First-principles data

Within r²SCAN, a neutral Pd vacancy (site 5 of 5) in ScPd14Zn (P4/mmm) (32-atom cell) is found to have a N(E) within ~0.4 eV of EF of 0.999 states/eV per atom. Ti₄CuZn (110) (P4/mmm, no. 123) (6.2-Å-thick slab) was studied in PBEsol, where its N(E) within ~0.2 eV of EF equals 1.716 states/eV per atom. Ge substituting for Al (site 3 of 7) in Al7As2Sb5 (R3m) (1 in 21) was studied in r²SCAN, where its cell parameter a equals 4.286 Å, its c lattice constant equals 73.06 Å, its doped-site bond distance d_avg, averaged over the 4 nearest neighbours equals 2.673 Å and its volumetric strain based on volume per atom equals 0.519 %. Within LDA, Ti₂MoGe₂ (100) (P4/mbm, no. 127) (13.2-Å-thick slab) is found to have a calculated electronic band gap of 0.00 eV. Cs₂PdTe₂ (010) (Immm, no. 71) (8.2-Å-thick slab) was studied in HSE06, where its surface energy γ equals 0.28 J/m2. Within WC, Cd3HgSe3S (Amm2) is found to have a heat of formation of -0.48 eV/atom. A neutral tellurium vacancy (V_Te) in a sheet of Li₂TeI₆ (63-atom supercell, elemental reference states) was studied in r²SCAN (remark: doubtful: it includes the strain energy of another functional's geometry), where its formation energy E_f equals 3.88 eV. Within PET-OMat-S (machine-learned potential), LaPdSiGe (Amm2, no. 38) is found to have a bulk modulus K of 93 GPa. Within r²SCAN, Y₄Au₃Zn (P4/mmm, no. 123) is found to have a cell parameter a of 3.591 Å, a c lattice constant of 14.22 Å, a density of 9.164 g/cc, an average nearest-neighbor distance of 3.089 Å and a shortest interatomic distance of 3.077 Å. Within r²SCAN, Ti2Fe3As2 (R3m) is found to have a cell parameter a of 4.000 Å and a c lattice constant of 19.48 Å. The (001) surface of VAu3 (P4/nmm) (13.3 Å film) was studied in LDA (remark: doubtful: it includes the strain energy of another functional's geometry), where its surface energy γ equals 1.69 J/m2. Within r²SCAN, In₂TaNbO₈ (P2, no. 3) is found to have a mh* (harmonic average over directions) of 2.003 m0, a GH of 72.47 GPa, an isotropic Young's modulus in the Voigt–Reuss–Hill (VRH) scheme of 192.5 GPa, a formation energy referenced to the P2/c phases of InTaO₄ and InNbO₄ of -0.038 meV/atom, a Poisson's ratio (Voigt–Reuss–Hill average) of 0.328 and an isotropic aggregate VP of 6.270 km s⁻¹. The (10-10) surface of Fe3Al2Ge (P63/mmc) (12.6 Å film) was studied in r²SCAN, where its surface energy γ equals 1.79 J/m2. La₃NiCu₃ (001) (C2/m, no. 12) (14.5-Å-thick slab) was studied in vdW-DF, where its WF equals 2.43 eV. Indium-site copper (Cu_In) in D019 Ti₃In (16.7% Cu substitution) was studied in PBEsol, where its N(E) within ~0.4 eV of EF equals 1.321 states/eV per atom. V substituting for Nb (site 2 of 2) in NbIr (Pmma) (1 in 12) was studied in r²SCAN, where its N(E) within ~0.4 eV of EF equals 0.833 states/eV per atom. Neutral barium on the calcium site (Ba_Ca) in Ba₃CaMg (Cmcm, no. 63) (30-atom supercell, elemental reference states) was studied in SevenNet-0 (machine-learned potential), where its formation energy E_f equals -0.01 eV. Within LDA, the (100) surface of Nb3Rh7 (C2/m) (13.7 Å film) (remark: doubtful: it includes the strain energy of another functional's geometry) is found to have a surface energy γ of 2.75 J/m2. Neutral selenium on the sulfur site (Se_S) (site 1 of 2) in MnGa₂S₂Se₂ (P1, no. 1) (35-atom supercell, elemental reference states) was studied in r²SCAN, where its formation energy E_f equals 0.28 eV. Within HSE06+D3(BJ), an atomically thin sheet of TiMoSe₄ (Cm, no. 8) (3L) is found to have a N(E) within ~0.2 eV of EF of 0.310 states/eV per atom. Within PBEsol, Mg₃Rh₂NiIn₃ (P-62m, no. 189) (remark: doubtful: the k-mesh, or the interpolation on it, may be too coarse) is found to have a N(E) within ~0.2 eV of EF of 0.404 states/eV per atom. Within optPBE-vdW, an atomically thin sheet of CrMnSe₄ (P2/m, no. 10) (1 monolayer) is found to have a net spin moment of 0.86 μ_B/atom. Within r²SCAN, a neutral hafnium vacancy (V_Hf) (next to 1 C and 5 N) in Hf₅CN₄ (I4/mmm, no. 139) (cell size N_atoms = 50) is found to have a mean radial displacement of the defect's first coordination shell (positive outward) of 0.110 Å and a max. displacement of host atoms of 0.125 Å. Within r2SCAN+D3(BJ)-ATM, sulfur-site chlorine (Cl_S) (site 2 of 3) in Hf₃Sn₂S₃Se₇ (P3m1, no. 156) (1-in-9 replacement) (remark: doubtful) is found to have a M_tot per cell of 0.473 μB and a max. atomic spin moment ms of 0.081 μB. Within PBEsol, MgCd₂Se₃ (C2, no. 5) is found to have a heat of formation of -0.70 eV/atom. MgY₂Ag (Fm-3m, no. 225) was studied in HSE06, where its N(E) within ~0.4 eV of EF equals 0.708 states/eV per atom. RaAs₂O₆ (10-11) (P-31m, no. 162) (3.5-Å-thick slab) was studied in HISS, where its E_vac − E_CBM equals 2.19 eV. Within MS0, the (100) surface of Ta5Mo4 (I4/mmm) (19.3 Å film) (remark: doubtful: it includes the strain energy of another functional's geometry) is found to have a surface energy γ of 3.61 J/m2. Within WC, gold-site copper (Cu_Au) in Ba₂AuS₃ (C2/m, no. 12) (1-in-5 replacement) is found to have a N(E) within ~0.4 eV of EF of 0.099 states/eV per atom. Bi substituting for Sn in Pd3Sn2S2 (I213) (1 in 8) was studied in HSE06, where its N(E) within ~0.4 eV of EF equals 0.259 states/eV per atom. Within PBEsol, a neutral platinum vacancy (V_Pt) (site 5 of 5) in Mg₃Pt₁₂Bi (P4/mmm, no. 123) (cell size N_atoms = 32) is found to have a N(E) within ~0.4 eV of EF of 0.664 states/eV per atom. Within r²SCAN, CuCo₂As₂O₈ (001) (P-1, no. 2) (18.7-Å-thick slab) is found to have a net spin moment of 0.54 μ_B/atom.